Calculated properties

With B3LYP-D4/C-PCM with no outer waters, we obtain for TiOCl(H2O)4⁺ (aq) (distorted octahedral, S = 0) a d(Ti–Cl) of 2.333 Å, a Ti–oxo bond length of 1.623 Å, a distance from Ti to the nearest coordinated water oxygen of 2.095 Å and a maximum Ti–O(water) bond length of 2.407 Å. Calculations on TiCl3(H2O)3⁺ (aq) (singlet with an octahedral ligand arrangement) with B3LYP-D4/C-PCM with no outer waters yield a d(Ti–Cl) of 2.238 Å and a Ti–O(H2O) bond length of 2.107 Å.